DFT results

| Compound | System | Functional | Remark | Result |
|---|---|---|---|---|
| low-density a-InGaZnO$_{4}$ (5.53 g/cm³) with interstitial Cl | mean across sites | DFT (r2SCAN) | a learned potential made the glass; not checked against measurements; a lower hop is often missed; one hop doesn't show how mobile it is | lowest Cl hopping barrier, q = -1 0.95 eV |
| H_i in a-In-Sn-Zn-O (In:Sn:Zn = 3:1:2) | mean across sites | HSE06 (relaxed in HSE06) | a learned potential made the glass; not checked against measurements | minimum single-hop proton migration barrier to another O, q = +1 0.61 eV |